Simulation summary

1. Chevrel-phase Mo₆ThS₈: r2SCAN ab-plane hole mass 3.1 m₀, c-axis hole mass m_h,c 0.92 m₀
2. La2CoAu (space group Amm2): r2SCAN formation energy -0.33 eV atom⁻¹
3. SnKRb₂F₈ (space group P2/m): r2SCAN shortest F–F bond length 1.96 angstrom, minimum tin–fluorine bond distance d_min 1.96 angstrom, minimum potassium–fluorine bond distance d_min 2.68 angstrom, minimum rubidium–fluorine bond distance d_min 2.71 angstrom
4. Bi₄GaSr₂ (space group I4/mmm): r²SCAN+rVV10 resistivity–mean free path product along the worst axis 66.3 ×10⁻¹⁶ Ω m²
5. Al₂Pt₃Ta (space group P4/mmm): r2SCAN Al NQCC (absolute value) 1.98 MHz, highest nuclear quadrupole resonance frequency of aluminum 0.595 MHz
6. La₄AsTe₂S (space group P2/m): r²SCAN+rVV10 volume-normalised absorption cross-section of a small spherical particle in water over 400–700 nm 11 μm²/μm³, volume-normalised absorption cross-section of a small spherical particle in water over 700–1350 nm 21 μm²/μm³
7. Cr₃Zn₂O₈ (space group P6₃mc): r²SCAN+U shifted to the HSE06 gap computed optical absorption onset relative to E_g 0.06 eV, absorption threshold for vertical transitions at α = 10 μm⁻¹ 2.02 eV, direct absorption coefficient at 589 nm 17 per μm, ideal PCE at 0.5 μm absorber thickness (direct transitions only) 22.5 %
8. CaEuH2I2 (space group P4mm): r²SCAN+rVV10 V/N 24.2 A^3/atom